Simulation summary

We ran PBEsol on the layered Ruddlesden-Popper perovskite Sr₄Hf₃O₁₀ (stress-free) (remark: not checked against measurements; the Ruddlesden-Popper cell can't hold tilts that may lower it) and found that its energy relative to 3 perovskite SrHfO3 + 1 rock-salt SrO is 67.5 meV per formula unit.